First-principles data

With r2SCAN, we obtain for the (0001) surface of BaCa2MgSi2O8 (P-3) (ending in half a plane of BaO2 over Si) a surface energy of 1.07 J/m². Calculations on a (106) slab of tellurite (TeO2) (terminated by 0.5 O (out of TeO) over Te0.5O0.5 (out of TeO2), a half-occupied layer of O, 0.5 O (out of TeO2), 0.5 Te (out of TeO), a half-occupied layer of TeO, a half-occupied layer of TeO2, a half-occupied layer of O, a half-occupied layer of O, a half-occupied layer of TeO2, a half-occupied layer of TeO, Te0.5O (out of TeO), TeO1.5 (out of TeO2), O, a half-occupied layer of O, Te0.5O1.5 (out of TeO2), TeO0.5 (out of TeO) and TeO, from the bulk band edges) with r2SCAN+rVV10 yield an ionization potential of 6.13 eV. With r2SCAN+rVV10 with HSE06 band edges, we obtain for Se_Zn in cubic ZnY2Se4 (Fd-3m) (remark: further charges may be stable) a transition level above valence band (+2/+1) of 0.12 eV, a transition level below conduction band (+2/+1) of 0.94 eV, a transition level above valence band (+1/0) of 0.28 eV and a transition level below conduction band (+1/0) of 0.77 eV. Calculations on V_Sc in trigonal ScAgS2 (P-3m1) (at the allowed chemical potentials that minimize its formation energy) with r2SCAN with HSE06 band edges yield a formation energy with Fermi level in mid gap of 0.38 eV. Calculations on V_Al in tetragonal Al2SiTe (I-42d) (at the allowed chemical potentials that minimize its formation energy) with r2SCAN+rVV10 with HSE06 band edges yield a formation energy with Fermi level at valence band top (charge +1) of 2.38 eV, a formation energy with Fermi level at valence band top (charge 0) of 3.07 eV, a formation energy with Fermi level at valence band top (charge -1) of 3.26 eV, a formation energy with Fermi level at valence band top (charge -2) of 4.50 eV and a formation energy with Fermi level at valence band top (charge -3) of 6.43 eV. With r2SCAN+rVV10, we obtain for monoclinic Rb2GeS3(20-1) (C2/m) (terminated by Rb over S, from the bulk band edges) an ionization potential of 4.66 eV. With r2SCAN, we obtain for the (10-1) surface of BaNbF7 (P21/m) (ending in F over 2 F, F, Nb, Ba and 2 F) a filled surface states above valence top of 0.52 eV and a tensile surface stress averaged over directions of 0.5 N/m. Calculations on beta-Mg2Si(110) (terminated by Mg2Si over Mg2Si) with r2SCAN yield an outer atoms move out from slab middle (Mg) of -0.10 Å and an outer atoms move out from slab middle (Si) of 0.01 Å. With r2SCAN+rVV10 with HSE06 band edges, we obtain for F_S in orthorhombic PdBaS2 (Cmcm) a zero phonon line (hole capture at charge 0) of 0.77 eV, a relaxation energy (hole capture at charge 0) of 0.56 eV, a mean phonon energy (hole capture at charge 0) of 8 meV, a lower bound on the Huang Rhys factor (hole capture at charge 0) of 69.9 and a classical barrier to nonradiative capture (hole capture at charge 0) of 0.02 eV. With r2SCAN, we obtain for monoclinic TiUBaO6(011) (P21/c) (terminated by Ba over O, O and TiO) a tensile surface stress averaged over directions of 0.4 N/m. Calculations on the (001) surface of Pd3Bi (Pmma) (ending in half a plane of Pd over Pd2Bi2) with r2SCAN yield a work function of 4.51 eV. Calculations on the (100) surface of marcasite FeTe2 (Pnnm) (ending in Te over Fe) with r2SCAN yield a work function of 4.99 eV. Calculations on the (100) surface of Fe3Pd4 (C2/m) (ending in Fe over Pd) with r2SCAN yield an outer atoms move out from slab middle (Fe) of -0.35 Å. Calculations on tetragonal Y2MnO8As(310) (I-4m2) (terminated by O over O, O, YMn and O, from the bulk band edges) with HSE06 yield an electron affinity of 4.84 eV. Calculations on P vacancy in Zn2Sn2AsP3 (C2) (site 4c at 0.25 0.26 0.77, in the growth that favours it most) with r2SCAN with HSE06 band edges (remark: further charges may be stable) yield a formation energy with Fermi level at valence band top (charge 0) of 1.35 eV and a formation energy with Fermi level at valence band top (charge -1) of 2.26 eV. Calculations on Se_As in tetragonal CdAs2 (I4122) (at the allowed chemical potentials that minimize its formation energy) with r2SCAN+rVV10 with HSE06 band edges (remark: further charges may be stable) yield a formation energy with Fermi level at valence band top (charge +1) of 0.38 eV and a formation energy with Fermi level at valence band top (charge 0) of 1.30 eV.